At the r²SCAN level, Al6P5As (space group P-4m2, #115) (uniaxial strain ε = -1.6% along [001]) shows a strain energy per atom of 1.501 meV atom⁻¹ and a σ (uniaxial, tension positive) of -1.409 GPa.
According to vdW-DF3-opt1, LiC2S2 (space group C2/m, #12) has a harmonic mean of the directional hole effective masses of 0.714 m_0.
At the HSE level, Ga2InBP4 (space group R3m, #160) shows a mean atomic volume of 19.4 Å3/atom.
At the LAK level, SnBe2GeP4 (space group I-4, #82) shows a harmonic mean of the directional hole effective masses of 0.273 m_0.
According to r²SCAN, Tl2Li2STe3 (space group C2, #5) (remark: doubtful) has a low-frequency dielectric constant of 13.9.
At the r²SCAN+D3(BJ) level, YScV2O8 (space group I-4) shows a mean high-frequency relative permittivity of 5.078, a mean long-wavelength refractive index of 2.253 and a birefringence (ne − no) of -0.125.
At the BLYP level, AgScSrTe3 (space group Cmcm, #63) shows a formation enthalpy of -1.17 eV atom⁻¹.
According to optB88-vdW, Cs2PoI6 (space group I4/m, #87) (remark: doubtful) has a harmonic mean of the directional hole effective masses of 0.933 m_0.
According to DFT-LDA, CuO (space group P42/mmc, #131) has a minimum optical phonon frequency ω_min at the Γ point (imaginary modes negative) of 181.0 cm⁻¹.
According to PET-OMAD-S (machine-learned potential), NbRu2In (space group I4/mmm) has a mean atomic volume of 15.6 Å3/atom.
According to r²SCAN+SOC, AlCo3W2 (space group Cmmm, #65) has a mean atomic volume of 12.4 Å3/atom.
According to GGA-PBEsol, ZnCaSrN2 (space group I4mm, #107) has a mean atomic volume of 17.2 Å3/atom.